First-principles data

Compound, Symmetry, System, Method, Remark, Result
Gd6FeSb2 (gadolinium iron antimonide), P-62m, -, r²SCAN, -, incompressibility 58 GPa
Cu2CdGeTe2S2, C2, -, r2SCAN+rVV10, -, volume per atom 23.5 Å^3/atom
MoSb2Se, P2_1/c, -, r²SCAN, -, magnetic moment per atom 0.00 Bohr magnetons per atom
InGa2P3, Cc, -, r²SCAN, -, incompressibility 80 GPa
intermetallic Rh7In, Fm-3m, -, r²SCAN, -, "√⟨v_F²⟩ 5.36 10⁵ m/s; ωp,a 7.20 eV; plasma energy along the b direction 7.20 eV; plasma energy along the c direction 7.20 eV"
Zr4C3 (zirconium carbide), C2/m, (101) facet, the study of adsorption in HSE06 (starting from r2SCAN's structures), -, DFT-HSE06 adsorption energy of atomic hydrogen -0.89 eV; DFT-HSE06 adsorption energy of atomic nitrogen -3.43 eV; ΔΔE_ads(H − N) from HSE06 hybrid DFT 2.538 eV
Ca2AlO3Br, P4/nmm, -, HSE06, -, formation energy per atom -2.92 eV atom⁻¹
Y3Si6N11(110) surface, P4bm, -, "HSE06, as a correction to r2SCAN+rVV10", a learned potential puts a cut that couldn't be used 0.46 J/m² lower, ionization energy of the lowest-energy surface (HSE06) 4.28 eV; depth of the HSE06 conduction band minimum below the vacuum level -0.02 eV
intermetallic Hf2InGa2(211) surface, P4/mbm, -, r²SCAN, -, specific surface energy 1.33 J m-2
MgGa2SiN4, I-42m, -, PBEsol, -, calculated minimum direct energy gap 2.98 eV
intermetallic MnCo2Ga4, P4/mmm, neutral vacant Mn site (Va_Mn), r²SCAN, -, total magnetic moment change ΔM upon vacancy formation 2.01 μ_B
intermetallic Y2Ni2Bi, Cmmm, -, r²SCAN, -, volume per atom 21.1 Å^3/atom
Zr6C2O, Pnnm, (001) surface, r²SCAN, -, specific surface energy 1.98 J m-2
Hf5Si4 (hafnium silicide), P4_12_12, -, r²SCAN, -, modulus of rigidity 95 GPa; elastic modulus 236 GPa
C2F4 (tetrafluoroethylene), P2_1/c, -, HSE06, -, calculated bandgap energy 6.66 eV
ZrCo2B2 (zirconium cobalt boride), I4/mmm, (001) facet, RPBE, -, RPBE adsorption energy of N -1.97 eV
α-magnesium sulfate, -, -, r²SCAN, -, modulus of rigidity 56 GPa; elastic modulus 134 GPa
Sc3VO6, Ia-3, -, r2SCAN+rVV10, the magnetic order is undecided, magnetic moment per atom 0.00 Bohr magnetons per atom
Cs2TeO4 (cesium tellurate), Pnma, (100) facet, r2SCAN+rVV10, -, specific surface energy 0.34 J m-2
Be2Ge2AsP3, C2, -, "an optimally tuned hybrid (PBE-based, with a spin-orbit correction)", -, calculated difference between the minimum direct gap and the fundamental gap with the optimally tuned hybrid functional 0.35 eV
intermetallic ScTi, Pbcm, -, "r2SCAN+rVV10, with faces that a learned potential relaxed and DFT didn't", -, formation energy of a 5 nm nanoparticle from MLIP-relaxed slabs (no DFT relaxation) 0.327 eV atom⁻¹
intermetallic IrAl3(10-10) surface, P6_3/mmc, -, the study of adsorption in HSE06 (starting from r2SCAN's structures), -, DFT-HSE06 adsorption energy of atomic sulfur -1.62 eV
CaLaNi2Si2, P-3m1, -, r²SCAN, -, volume per atom 19.9 Å^3/atom
Cr2Nb3O12 (chromium niobium oxide), P2_12_12, -, r²SCAN, -, volume per atom 15.7 Å^3/atom